Computed values

| Crystal | Space group | System | Functional | Remark | Result |
|---|---|---|---|---|---|
| 2H-WS2 | P63/mmc | Ti on W's site, 2H polytype, at the measured lattice, charge -2, atom: S with 1 Ti at 2.40 Å and 2 W at 2.40 Å, 2.4 Å from the defect | DFT (r2SCAN) | - | Bader charge of S (ground state) -0.78 e; change in the Bader charge of S (from the perfect crystal) -0.10 e |
| monoclinic HfO2 | P21/c | Sn on Hf's site, neutral, 1e20 defects/cm³, axes a < b < c | HSE06 (partly with r²SCAN force constants) + T-matrix and Boltzmann transport | the same calculation in r2SCAN missed its lab check; the host's anharmonic force constants fit less well than usual | lattice thermal conductivity at 300 K (along a) 12.5 W/(m K); lattice thermal conductivity at 300 K (along b) 13.4 W/(m K); lattice thermal conductivity at 300 K (perpendicular to a and b) 10.8 W/(m K) |
| amorphous In-Zn-O with In:Zn = 1:2 | - | O atom (neighbours Zn at 1.88 Å (which has 3 O), Zn at 2.01 Å (5 O), Zn at 2.12 Å (4 O), In at 2.16 Å (5 O); 2.63 Å from the defect) at interstitial H (charge 0; as H on metal; nearest metals Zn at 1.7 Å, In at 2.2 Å, Zn at 2.3 Å, Zn at 2.7 Å and In at 3.2 Å) | LAK on r²SCAN geometries | a learned potential made the glass; the structure isn't a minimum in HSE06; this form is never the stable one in HSE06 | isotropic ¹⁷O hyperfine coupling -19.8 MHz; principal ¹⁷O hyperfine value (smallest in size) -0.2 MHz; principal ¹⁷O hyperfine value (middle in size) 0.2 MHz; principal ¹⁷O hyperfine value (largest in size) -59.5 MHz |
| anatase cell of 8 TiO₂ units with 4 of its titanium atoms replaced by silicon | - | one quasirandom arrangement, vanishing stress tensor, sp. gr. P2221 | r²SCAN+rVV10 | not checked against measurements | shortest lattice constant 3.625 Å; middle lattice constant 3.625 Å; longest lattice constant 9.054 Å; volume per formula unit 29.74 Å³; largest displacement from an ideal site 0.21 Å |
| Al-O bond-breaking reaction in aqueous etching of Al silicate by the Cl⁻ ion (cluster model Al(OH)₂(H₂O)-OSi(OH)₃) | - | microsolvated by 3 extra waters, 1 mol/L etchant, metal binds the entering ligand first | ωB97M-V/C-PCM//B3LYP-D4 | this method missed its lab check; the change with temperature is unreliable; the metal has fewer neighbors than in many solids, so may react far more easily than its film; the metal may hold too few waters; ωB97M-V's barriers on metals are below measured ones; forms with a further bridge, which can be much lower, were left out | log10 of the Eyring rate per bond in s⁻¹ (80 °C, 1 mol/L of etchant) 5.1 |
| a-InGaZnO₄ (cooling rate 270 K/ps) | - | Ga atom (bonded to 4 O; 2.76 Å from the defect) at interstitial H (charge -1; as a hydroxyl; nearest metals Zn at 2.4 Å, Ga at 2.4 Å, Ga at 2.8 Å, Ga at 3.4 Å and Ga at 3.6 Å) | DFT (r2SCAN) | not checked against measurements; a learned potential made the glass; metals trap two of the electrons, and in HSE06 such forms are almost never as stable as charge +1; includes a lasting rearrangement of the glass; without the cell's charged background, about 0.2 eV higher per unit of positive charge; with the core hole its sign may differ | initial-state Ga 1s binding-energy shift (relative to its element's mean in the defect-free film) -0.26 eV; initial-state Ga 1s binding-energy shift (relative to the same atom without the defect) -0.08 eV |
| amorphous Ga-Zn-O with Ga:Zn = 1:1 | - | Ga atom (bonded to 4 O at 1.81 to 1.85 Å), pristine, quenched model 1 | r²SCAN with semicore states | such values missed their lab check; a learned potential made the glass | quadrupole coupling C_Q of ⁷¹Ga -3.6 MHz |
| the gas-phase reaction Cu(hfac)(NCMe) → Cu(hfac) + MeCN | - | NCMe: acetonitrile, hfac: hexafluoroacetylacetonato | a collision-limit estimate on ωB97M(2)//PBE0-D3(BJ) | not checked against measurements | log10 of an upper bound on the high-pressure rate constant in s⁻¹ (200 °C) 0.1; log10 of an upper bound on the high-pressure rate constant in s⁻¹ (300 °C) 3.0; log10 of an upper bound on the high-pressure rate constant in s⁻¹ (400 °C) 5.0 |